DFT results

Within r2SCAN+D3(BJ)-ATM, the (11-20) surface of TaV3Ga2C2 (P3m1) (7.4 Å film) is found to have a WF of 3.77 eV.

Within HSE06 hybrid DFT, the (100) face of Ta$_{3}$Mo (#11) (film thickness 10.6 Å) is found to have a WF of 3.85 eV.

A neutral silver vacancy in a sheet of AgBSe$_{2}$ (32-site supercell) was studied in DFT (PBEsol), where its WF equals 5.61 eV.

Within DFT-LDA, the (110) face of NbMo (#221) (film thickness 11.3 Å) is found to have a WF of 4.72 eV.

The (11$\bar{2}$0) face of RuCoNi$_{2}$ (#187) (film thickness 5.1 Å) was studied in WC, where its WF equals 4.25 eV.

The (010) face of Ni$_{3}$AgSn$_{2}$Bi (#8) (film thickness 8.3 Å) was studied in DFT (PBEsol), where its WF equals 4.44 eV.

Within DFT-LDA, the (001) face of Pd$_{2}$B (#58) (film thickness 6.2 Å) is found to have a WF of 5.14 eV.

The (001) face of Mg$_{2}$La$_{8}$In (#12) (film thickness 15.2 Å) was studied in rMS-RPBEl, where its WF equals 2.83 eV.

The (311) surface of L12 Fe3Ga (Pm-3m) (6.5 Å film) was studied in DFT (PBEsol), where its WF equals 4.41 eV.

Within HSE12, the (110) face of In$_{6}$HgTe$_{4}$ (#2) (film thickness 12.1 Å) (remark: doubtful: this k-mesh is coarse for a metal) is found to have a WF of 4.42 eV.

The (110) face of V$_{2}$Rh$_{3}$ (#71) (film thickness 6.5 Å) was studied in r2SCAN meta-GGA, where its WF equals 4.84 eV.

Within r2SCAN meta-GGA, the (11$\bar{2}$0) face of PtAu$_{3}$ (#187) (film thickness 5.6 Å) is found to have a WF of 5.06 eV.

Within r2SCAN+D3(BJ), the (100) face of Y$_{2}$ScIn$_{2}$ (#127) (film thickness 3.9 Å) is found to have a WF of 3.26 eV.

Within HSEsol+SOC, a thin film exposing the (100) face of NbIr$_{2}$Cu (approximately 8 Å in thickness, {110}-oriented in the parent tetragonal frame, silver in place of the outermost copper) is found to have a WF of 4.64 eV.

The (100) surface of WPd2 (Immm) (5.5 Å film) was studied in HSE06 hybrid DFT, where its WF equals 4.76 eV.

A nanosheet of WReSe$_{4}$ (#59) (2-layer) was studied in rVV10, where its WF equals 4.35 eV.

Within r2SCAN+SOC, the (110) face of TiRhCu (#107) (film thickness 8.9 Å) is found to have a WF of 4.50 eV.

The (010) surface of AuCuNi3Sn2 (Cm) (3.9 Å film) was studied in DFT (PBEsol), where its WF equals 4.58 eV.

The (010) face of NiGeP$_{3}$ (#9) (film thickness 15.8 Å) was studied in HISS, where its WF equals 4.71 eV.

Within mBEEF, a thin film exposing the (100) face of Pd$_{2}$Au$_{3}$In$_{2}$ (slab thickness of about 9 Å, indexed in the ordered cell, Pd atoms nearest the surface replaced with Sn) is found to have a WF of 4.50 eV.

Within r2SCAN+SOC, the (100) surface of NbWMo4 (Cmm2) (9.5 Å film) is found to have a WF of 4.00 eV.

Within r2SCAN+SOC, the (0001) surface of ZrCu3 (P63/mmc) (8.4 Å film) is found to have a WF of 4.28 eV.

The (100) face of RhPdAs (#129) (film thickness 9.6 Å) was studied in DFT (PBEsol), where its WF equals 4.81 eV.

The (100) face of SrAu$_{2}$Ag$_{2}$ (#139) (film thickness 6.2 Å) was studied in optB88-vdW, where its WF equals 3.85 eV.